Simulation summary

CaIr2P2 (P3221), (10-10) surface, ending in P over Ir and, on the other side, ending in P over Ca by r²SCAN => average surface formation energy 1.36 J m-2, directionally averaged mean tensile surface stress f 1.5 N/m
orthorhombic Bi₂O₂S (bismuth oxysulfide) (Pnnm), vacant oxygen site (Va_O) by HSE (remark: further charges may be stable) => (2+/0) CTL above the VBM 1.50 eV, (2+/0) CTL below the CBM 0.08 eV
O3-NaO₂Rh (R3̄m), calcium on the sodium site (Ca_Na) by HSE (remark: further charges may be stable) => (+/0) CTL above the VBM 2.52 eV, (+/0) CTL below the CBM 0.69 eV
orthorhombic Ba₂O₃Pd (Immm), (110) surface plane, half a layer of O termination above Ba₂PdO₂ by r²SCAN => half the trace of the surface stress tensor (tensile positive) 0.6 N/m